RPBE on rescaled rev-vdW-DF2 geometries run on one F atom filling a single Sc vacancy 2.6 Å beneath the Al/Sc-terminated (111) facet of Al3Sc, F shifts off the site during geometry optimization (remark: the same calculation in rev-vdW-DF2 missed its lab check on pure metals) finished: E_sub (F from HF(g) − ½H2(g), Sc to Sc(s)) = 2.12 eV, impurity segregation energy, E(this site) − E(same site type 4.9 Å deep) = -0.45 eV
rev-vdW-DF2 run on one ruthenium atom replacing titanium at a lattice site 4.2 Å below the terminating aluminum layer of the gamma-phase TiAl (110) surface, Miller indices refer to the four-atom cell (remark: this method missed its lab check on pure metals) finished: ΔE_sub (Ru from Ru(s), Ti to Ti(s)) = 0.04 eV